Ge3SSe5 (P31m) by rev-vdW-DF2 -> bulk modulus 36 GPa
ordered Cd0.2Hg0.8Te (Imm2) by DFT (PBEsol) -> bulk modulus 42 GPa
ordered Pt2Ge0.2Si0.8 (C2/m) by PET-OMat-S (machine-learned potential) -> bulk modulus 197 GPa
Y2O2BrI (P4mm) by MACE-MPA-0+D3(BJ) (machine-learned potential) (remark: doubtful: it relaxed to a cell whose proportions differ from the given one's by over 8%) -> bulk modulus 56 GPa
Ca6Sn2O (Fm-3m) by DFT (PBEsol) -> bulk modulus 43 GPa
Cu3Hg3AgPt (Pmmm) by DFT (PBEsol) -> bulk modulus 131 GPa
Al8Cu2Ag2Pt3Ni (Fmm2) by EAM (force field) -> bulk modulus 105 GPa
Nb2NiS4Se2 (C2/m) by rVV10 -> bulk modulus 43 GPa
HfPtZn (P-62m) by HSE06 hybrid DFT -> bulk modulus 164 GPa
TiNb3Al6Pt6 (Pmm2) by PET-OMAD-S (machine-learned potential) -> bulk modulus 172 GPa
PdCo2Si2 (P4/mbm) by DFT (PBEsol) -> bulk modulus 231 GPa
NbTiSi (P-62m) by DFT (PBEsol) -> bulk modulus 181 GPa
Ir4Rh4Zn4Al3In (P-42m) by DFT (PBEsol) -> bulk modulus 218 GPa
Zr3C2 (Immm) by PET-OMat-S (machine-learned potential) -> bulk modulus 154 GPa
SrNi2ZnF8 (Cmmm) by DFT (PBEsol) -> bulk modulus 94 GPa
Cu2Pd2Ag4Fe (Cm) by MACE-MPA-0 (machine-learned potential) -> bulk modulus 110 GPa
SrScCuSeTe2 (Cmcm) by PET-OMat-S (machine-learned potential) -> bulk modulus 46 GPa
Pd5Pt2 (C2/m) by EAM (force field) -> bulk modulus 242 GPa
Al6Ga4PdAgLi6 (P-62m) by DFT (PBEsol) -> bulk modulus 66 GPa
Al2Se2Te (Immm) by HSE06 hybrid DFT -> bulk modulus 55 GPa
CuI2Br (P21/m) by DFT-LDA -> bulk modulus 28 GPa
NiV5 (Cmmm) by MACE-MPA-0 (machine-learned potential) -> bulk modulus 190 GPa
Cs3RbF8 (Immm) by DFT (PBEsol) -> bulk modulus 22 GPa
PbSr3Te4 (P4/mmm) by PET-OMAD-S (machine-learned potential) -> bulk modulus 34 GPa
Au2Rb4O (C2/m) by SevenNet-l3i5 (machine-learned potential) -> bulk modulus 12 GPa
Na2FrAsS4 (I-42m) by DFT (PBEsol) -> bulk modulus 23 GPa
Fe2NiAs (I-4) by PET-OMat-S (machine-learned potential) -> bulk modulus 134 GPa
Mg2CdY3Au2Ag (Amm2) by r2SCAN meta-GGA -> bulk modulus 76 GPa
InSiS3 (C2/m) by PET-OMat-S+D3(BJ) (machine-learned potential) -> bulk modulus 34 GPa
PdSrSb (P63/mmc) by PET-OMat-S (machine-learned potential) -> bulk modulus 54 GPa
Sc3Te (Cmcm) by r2SCAN meta-GGA -> bulk modulus 69 GPa
MoLaN2 (P4/mmm) by DFT (PBEsol) (remark: doubtful: it relaxed to a cell whose proportions differ from the given one's by over 8%) -> bulk modulus 196 GPa